1. orthorhombic MgSnN2 (magnesium tin nitride) in Pna2_1, N antisite on the Sn site: r2SCAN with HSE06 band edges charge-state transition level (2+/+) referenced to the VBM 1.19 eV, charge-state transition level (2+/+) under the CBM 1.08 eV
2. glassy Sn33.33O66.67 (at.%), Mn-for-Sn substitution, site-averaged: DFT-HSE06 (remark: this method failed its lab check; a learned potential made the glass) charge-state transition level (0/-) referenced to the VBM 1.95 eV, charge-state transition level (0/-) under the CBM 0.36 eV
3. tetragonal Hf3Ni4Bi4 in I-42m, C-for-Bi substitution, 4e site (0, 0, 0.27): DFT-HSE06 charge-state transition level (+/0) referenced to the VBM 0.16 eV, charge-state transition level (+/0) under the CBM 0.40 eV
4. monoclinic LaCuSe2 in P2_1/c, Se vacancy, 4e site (0.41, 0.11, 0.72): DD-RSH-CAM (remark: further charges may be stable) charge-state transition level (2+/0) referenced to the VBM 1.15 eV, charge-state transition level (2+/0) under the CBM 0.76 eV
5. o-MgB12C2, interstitial H: r2SCAN with HSE06 band edges charge-state transition level (+/0) referenced to the VBM 1.56 eV, charge-state transition level (+/0) under the CBM 1.38 eV, charge-state transition level (0/-) referenced to the VBM 2.67 eV, charge-state transition level (0/-) under the CBM 0.27 eV
6. glassy Al50N50 (at.%), Ir-for-Al substitution, site-averaged: DFT-r2SCAN (remark: the same calculation in HSE06 failed its lab check in oxides; a learned potential made the glass) charge-state transition level (2+/+) referenced to the VBM -0.06 eV, charge-state transition level (+/0) referenced to the VBM 0.68 eV, charge-state transition level (0/-) referenced to the VBM 1.43 eV, charge-state transition level (-/2-) referenced to the VBM 1.78 eV, charge-state transition level (0/2-) referenced to the VBM 1.61 eV
7. ZnSb2O4 in P42/mbc, Zn vacancy: DFT-HSE06 charge-state transition level (2+/-) referenced to the VBM 0.90 eV, charge-state transition level (2+/-) under the CBM 2.73 eV, charge-state transition level (-/2-) referenced to the VBM 0.93 eV, charge-state transition level (-/2-) under the CBM 2.70 eV
8. double perovskite Ba2CaTeO6, Te vacancy: DFT-HSE06 charge-state transition level (4-/6-) referenced to the VBM 3.45 eV, charge-state transition level (4-/6-) under the CBM 1.77 eV
9. rhombohedral CuGePS in R3m, Sb-for-Ge substitution: DFT-HSE06 charge-state transition level (+/0) referenced to the VBM 0.39 eV, charge-state transition level (+/0) under the CBM 0.25 eV, charge-state transition level (0/-) referenced to the VBM 0.63 eV, charge-state transition level (0/-) under the CBM 0.01 eV
10. trigonal Mg2SiO4 (magnesium orthosilicate) in P-3m1, Sm-for-Mg substitution, 1a position with (x, y, z) = (0, 0, 0): r2SCAN with HSE06 band edges (remark: further charges may be stable; 4f levels left out) charge-state transition level (+/0) referenced to the VBM 5.75 eV, charge-state transition level (+/0) under the CBM 0.92 eV
11. cubic ordered Cd0.125Zn0.875Se in F-43m, Al-for-Zn substitution, 24g site at (0.0, 0.25, 0.25): DFT-HSE06 (remark: further charges may be stable) charge-state transition level (+/0) referenced to the VBM 2.19 eV
12. tetragonal ZnIn2SnP4 in I-42m, Sb-for-Sn substitution: DFT-HSE06 charge-state transition level (+/0) referenced to the VBM 1.29 eV, charge-state transition level (+/0) under the CBM 0.17 eV
13. MgHgSn2P4 in I-4, P vacancy: DD-RSH-CAM charge-state transition level (+/0) referenced to the VBM 0.64 eV, charge-state transition level (+/0) under the CBM 0.74 eV, charge-state transition level (0/-) referenced to the VBM 0.89 eV, charge-state transition level (0/-) under the CBM 0.49 eV
14. argyrodite Cu8SiSe6 in Pmn2_1, Cu antisite on the Si site: DD-RSH-CAM (remark: By its imaginary polar vibration the perfect crystal would distort at 0 K, and these numbers are for the undistorted form) charge-state transition level (-/2-) referenced to the VBM 0.39 eV, charge-state transition level (-/2-) under the CBM 1.18 eV
15. rhombohedral Y4Ti3GeO14 in R-3m, Ti vacancy: DFT-HSE06 charge-state transition level (4+/3+) referenced to the VBM 0.79 eV
16. MgIn2SnAs4 in I-42m, As vacancy: DD-RSH-CAM (remark: further charges may be stable) charge-state transition level (+/-) referenced to the VBM 0.91 eV, charge-state transition level (+/-) under the CBM 0.13 eV
17. skutterudite iridium triarsenide, As vacancy: DD-RSH-CAM charge-state transition level (-/2-) referenced to the VBM 0.05 eV, charge-state transition level (-/2-) under the CBM 0.46 eV
18. monoclinic PdP2 (palladium diphosphide) in C2/c, Si-for-P substitution: DD-RSH-CAM charge-state transition level (0/-) referenced to the VBM 0.02 eV, charge-state transition level (0/-) under the CBM 0.84 eV
19. cubic Na8GeAs4 in Fd-3m, Ge antisite on the As site: r2SCAN with HSE06 band edges (remark: further charges may be stable) charge-state transition level (+/0) referenced to the VBM 0.34 eV, charge-state transition level (+/0) under the CBM 0.37 eV
20. orthorhombic Ga3Al2P3S3 in Pmm2, interstitial H: DFT-HSE06 charge-state transition level (+/-) referenced to the VBM 1.85 eV, charge-state transition level (+/-) under the CBM 0.82 eV
21. orthorhombic Cu2HgSiSe4 in Pmn2_1, Se vacancy, Wyckoff site 4b, x = 0.23, y = 0.16, z = 0.36: DFT-HSE06 charge-state transition level (2+/0) referenced to the VBM 0.16 eV, charge-state transition level (2+/0) under the CBM 0.89 eV, charge-state transition level (0/-) referenced to the VBM 0.99 eV, charge-state transition level (0/-) under the CBM 0.06 eV
22. rhombohedral CdGaAsS in R3m, Gd-for-Cd substitution: r2SCAN with HSE06 band edges (remark: further charges may be stable; 4f levels left out) charge-state transition level (+/0) referenced to the VBM 1.38 eV, charge-state transition level (+/0) under the CBM 0.01 eV
23. rhombohedral AgBiS2 (silver bismuth sulfide) in R-3m, S vacancy: DFT-HSE06 (remark: further charges may be stable) charge-state transition level (2+/0) referenced to the VBM 0.61 eV, charge-state transition level (2+/0) under the CBM 0.49 eV
24. rhombohedral Bi2MgSe4 in R-3m, interstitial H: DFT-HSE06 charge-state transition level (+/-) referenced to the VBM 0.90 eV, charge-state transition level (+/-) under the CBM 0.30 eV